DFT results

| Formula | Method | Hole effective mass mh* harmonically averaged over directions [m_e] |
|---|---|---|
| sylvite (KCl) | DFT (PBEsol) | 1.589 |